Calculated properties

DFT-r2SCAN predicts that an O atom (bonded to 1 In, 2 Ga and 1 Zn; 3.62 Å from the defect) at interstitial H (charge +1; as a hydroxyl; nearest metals In at 2.6 Å, Ga at 2.6 Å, In at 3.0 Å, Ga at 3.0 Å and Zn at 3.5 Å) in a-InGaZnO4 at a low density of 5.53 g/cm³ (remark: such values missed their lab check; a learned potential made the glass; includes a lasting rearrangement of the glass) has a quadrupole coupling C_Q of ¹⁷O of -3.40 MHz and a field-gradient asymmetry η of 0.68.